{"formula": "zinc-blende BP", "sg": "F-43m", "xc": "PBE+SOC", "mh* (harmonic average over directions) [m_e]": 0.281}
{"formula": "Rb2CsScF6", "sg": "I4/m", "case": "-1.2% equibiaxial strain in (110)", "xc": "LAK", "remark": "doubtful", "mh* (harmonic average over directions) [m_e]": 3.472}
{"formula": "SnO2", "case": "sheet, -1% uniaxial strain in its plane, at right angles to a shortest lattice vector", "xc": "GGA-PBEsol", "remark": "doubtful", "mh* (harmonic average over directions) [m_e]": 3.615}
{"formula": "CO2", "sg": "I-4m2", "xc": "DFT-LDA", "mh* (harmonic average over directions) [m_e]": 2.012}
{"formula": "Mg2ZnO3", "sg": "P-3m1", "xc": "r2SCAN+D4", "mh* (harmonic average over directions) [m_e]": 1.108}
{"formula": "Sc2YAlO6", "sg": "P-6m2", "case": "at 16 GPa", "xc": "DFT-LDA", "remark": "doubtful", "mh* (harmonic average over directions) [m_e]": 1.992}
{"formula": "quartz (SiO2)", "sg": "P3_221", "xc": "GLLB-SC", "remark": "doubtful", "mh* (harmonic average over directions) [m_e]": 3.637}
{"formula": "Pb3Zr2O7", "sg": "I4/mmm", "case": "at 3 GPa", "xc": "GGA-PBEsol", "mh* (harmonic average over directions) [m_e]": 0.512}
{"formula": "ZrSiC2", "sg": "P3m1", "case": "(0001)-plane biaxial strain: +1.6%, cell clamped out of plane", "xc": "GGA-PBEsol", "mh* (harmonic average over directions) [m_e]": 1.151, "energy relative to the unstrained structure [meV/atom]": 7.738, "mean in-plane stress σ∥ (positive = tensile) [GPa]": 5.703}
{"formula": "B2CS", "sg": "R3m", "case": "at 4.5 GPa", "xc": "r²SCAN", "mh* (harmonic average over directions) [m_e]": 0.362}
{"formula": "SiGe5N8", "sg": "Pm", "xc": "DFT-LDA", "mh* (harmonic average over directions) [m_e]": 1.327}
{"formula": "K2NaGaP2", "sg": "Ibam", "case": "[010] axis strained uniaxially by +3%", "xc": "GGA-PBEsol", "remark": "doubtful", "mh* (harmonic average over directions) [m_e]": 0.477}
{"formula": "Mo4S3Se3Te2", "sg": "P3m1", "xc": "DFT-LDA", "remark": "doubtful: the gap is so narrow that the bands may be inverted", "mh* (harmonic average over directions) [m_e]": 0.819}
{"formula": "SiBr4", "sg": "P21/c", "case": "at 1.5 GPa", "xc": "rev-vdW-DF2", "remark": "doubtful", "mh* (harmonic average over directions) [m_e]": 1.796}
{"formula": "Ga3AlO6", "sg": "R3", "case": "+1.6% biaxial strain in the (0001) plane", "xc": "r2SCAN+D4", "mh* (harmonic average over directions) [m_e]": 1.707, "energy relative to the unstrained structure [meV/atom]": 7.911, "mean in-plane stress σ∥ (positive = tensile) [GPa]": 8.248}
{"formula": "Ga2TeSe", "sg": "P-6m2", "case": "-3% equibiaxial strain in (0001)", "xc": "DFT-LDA", "mh* (harmonic average over directions) [m_e]": 0.211}
{"formula": "GeSiO4", "sg": "Pc", "case": "[010] axis strained uniaxially by +1.5%", "xc": "GGA-PBE", "mh* (harmonic average over directions) [m_e]": 2.504}
{"formula": "Cd4HfSnO8", "sg": "P2/m", "case": "at 5 GPa", "xc": "r²SCAN", "remark": "doubtful", "mh* (harmonic average over directions) [m_e]": 2.088}
{"formula": "rhombohedral RbGeI3", "sg": "R3m", "case": "(10-10)-plane biaxial strain: +3%, cell clamped out of plane", "xc": "rSCAN", "remark": "doubtful: the k-mesh, or the interpolation on it, may be too coarse", "mh* (harmonic average over directions) [m_e]": 0.253, "energy relative to the unstrained structure [meV/atom]": -8.891}
{"formula": "WSTe", "sg": "R3m", "case": "at 2 GPa", "xc": "TASK", "mh* (harmonic average over directions) [m_e]": 0.645}
{"formula": "ScLuAl2O6", "sg": "Pmma", "case": "at 6 GPa", "xc": "GGA-PBEsol", "mh* (harmonic average over directions) [m_e]": 1.200}
{"formula": "Sn2PtS4Se2", "sg": "P-3m1", "xc": "r2SCAN+rVV10", "mh* (harmonic average over directions) [m_e]": 1.115}
{"formula": "LaYAl2O6", "sg": "P4/mmm", "xc": "r²SCAN", "remark": "doubtful", "mh* (harmonic average over directions) [m_e]": 0.874}
{"formula": "Pb3ZrSn2O9", "sg": "Cmmm", "xc": "r²SCAN", "remark": "doubtful", "mh* (harmonic average over directions) [m_e]": 1.546}
{"formula": "Sc2InGa2N5", "sg": "R3m", "xc": "LAK", "mh* (harmonic average over directions) [m_e]": 0.688}
{"formula": "TaSbO5", "sg": "I4mm", "xc": "optB86b-vdW", "remark": "doubtful", "mh* (harmonic average over directions) [m_e]": 1.501}
{"formula": "GaAlO3", "sg": "R3m", "case": "-2% biaxial strain in the (0001) plane", "xc": "GGA-PBEsol", "mh* (harmonic average over directions) [m_e]": 0.827, "energy relative to the unstrained structure [meV/atom]": 13.70, "mean in-plane stress σ∥ (positive = tensile) [GPa]": -11.35}
{"formula": "HfSiC2", "sg": "P6_3mc", "xc": "GGA-PBEsol", "mh* (harmonic average over directions) [m_e]": 1.194}
{"formula": "ZrGe2N4", "sg": "R3m", "case": "+3% uniaxial strain along [0001], other dimensions held", "xc": "WC", "remark": "doubtful", "mh* (harmonic average over directions) [m_e]": 0.288}
{"formula": "NaKTaNbO6", "sg": "R3", "xc": "GGA-PBE", "remark": "doubtful", "mh* (harmonic average over directions) [m_e]": 4.591}
{"formula": "WMoS3Se", "sg": "Cm", "case": "(100)-plane biaxial strain: +3%, cell clamped out of plane", "xc": "PBE+D3(BJ)", "mh* (harmonic average over directions) [m_e]": 0.663, "energy relative to the unstrained structure [meV/atom]": 25.93, "mean in-plane stress σ∥ (positive = tensile) [GPa]": 7.489}
{"formula": "C", "sg": "Fd-3m", "case": "-1% equibiaxial strain in (001)", "xc": "PBE+D3", "mh* (harmonic average over directions) [m_e]": 0.341, "energy relative to the unstrained structure [meV/atom]": 4.170, "mean in-plane stress σ∥ (positive = tensile) [GPa]": -11.98, "lab value": "unstrained C (diamond, Fd-3m): hole mass 1.1 m_e (300 K)"}